First-principles data

GFN1-xTB (tight binding) predicts that monoclinic ordered Ge0.375Sn0.5Si0.125 (Cm) has a Ge3Si5–Ge3Sn5 mixing energy (Cm endmembers as reference) of 4.485 meV/atom.